formula  symmetry  system  theory  remark  result
GeSiC2  P-4m2  In substituting for Ge, 1 in 8  r²SCAN  doubtful  total spin moment per cell 0.374 Bohr magnetons; largest single-site spin moment (m_max) 0.031 Bohr magnetons
PbFBr  P4/nmm  sheet, 1 layer  rev-vdW-DF2  -  E_vac − E_CBM 4.34 eV
monoclinic HfTiGe2Te8  No. 8  -  r2SCAN+rVV10  doubtful: it includes the strain energy of another functional's geometry  formation enthalpy -0.47 eV/atom
EuGe2-type BaSi2  -  -  LDA  -  density of electronic states g(E) within roughly 0.4 eV on either side of the Fermi level 0.348 states/eV per atom
(100) orthorhombic perovskite SrZrO3 surface  No. 62  8.8 Å film  rigid-ion Morse (force field)  -  surface energy σ 1.87 J/m^2
vacancy-ordered double perovskite Cs2SnCl6  Fm-3m  -  PBEsol  -  max. Γ phonon freq. (computed cell) 293.7 cm^-1
(101) tetragonal NaGaTe2 surface  No. 140  7.8 Å film  PBEsol  -  mean distance to the closest neighbouring atom 2.726 Å; z_max − z_min of the slab's atomic positions 6.307 Å; minimum nearest-neighbour distance 2.468 Å
(100) monoclinic HfTa4C5 surface  No. 12  9.1 Å film  PET-OMAD-S (machine-learned potential)  -  surface energy σ 3.89 J/m^2
HfZrC2  R-3m  (11-20) surface, 5.0 Å film  PET-MAD-S 1.6 (machine-learned potential)  -  surface energy σ 3.71 J/m^2
InAs  P3m1  neutral In vacancy, under +2% of biaxial strain in the (0001) plane, 36-atom cell  rVV10  doubtful  total spin moment per cell 0.048 Bohr magnetons; largest single-site spin moment (m_max) 0.005 Bohr magnetons
(100) tetragonal VCoB2 surface  No. 119  7.4 Å film  r²SCAN  -  surface energy σ 3.92 J/m^2
hexagonal Nb2MoCN2  No. 187  Ru-for-Mo substitution, 1 in 4  PBEsol  -  density of electronic states g(E) within roughly 0.4 eV on either side of the Fermi level 0.391 states/eV per atom